Calculated properties

* MgHg₂Zn₃O₆ (magnesium mercury zinc oxide) in P3m1: HSE06 enthalpy of formation -1.21 eV per atom
* Sr₂Bi₂O₂S₃ in C2/m: HSE06 enthalpy of formation -1.58 eV per atom
* ordered Sc₀.₆In₀.₄N in R3̄m: BEEF-vdW enthalpy of formation -0.97 eV per atom
* intermetallic Mg₂TiZn₆ in P6/mmm: LDA enthalpy of formation -0.14 eV per atom
* intermetallic Ba₂MgPd in R3m: SCAN enthalpy of formation -0.40 eV per atom
* NaAg₂AlF₆ (sodium silver aluminum fluoride) in R3̄: PBEsol enthalpy of formation -2.34 eV per atom
* intermetallic YIrAl₂ in Cmcm: HSE06 enthalpy of formation -0.99 eV per atom
* intermetallic ScCu₄Au in F4̄3m: HSE06 enthalpy of formation -0.32 eV per atom
* Ba₂La₂O₅ (barium lanthanum oxide) in C2/m: MACE-MPA-0 (machine-learned potential) enthalpy of formation -3.15 eV per atom
* intermetallic Pt₇Au in Fm3̄m: MS2 (remark: doubtful: it includes the strain energy of another functional's geometry) enthalpy of formation 0.04 eV per atom
* Ge₂Si₂C in R3m: r²SCAN enthalpy of formation 0.37 eV per atom
* CuInTe₂ (copper indium telluride) in I4̄2d: r²SCAN enthalpy of formation -0.37 eV per atom; vs measured: formation enthalpy -107.1 kJ/mol
* NaRbS in P42/mmc: r²SCAN enthalpy of formation -1.11 eV per atom
* ScPtAl in P-62m: vdW-DF-cx (remark: doubtful: it includes the strain energy of another functional's geometry) enthalpy of formation -1.13 eV per atom
* SrRh₂GeP in I4mm: BEEF-vdW (remark: doubtful: it relaxed to a cell whose proportions differ from the given one's by over 8%) enthalpy of formation -0.85 eV per atom
* ordered VMoS₀.₅Se₃.₅ in P3m1: HSE06 (remark: doubtful: it includes the strain energy of another functional's geometry) enthalpy of formation -0.83 eV per atom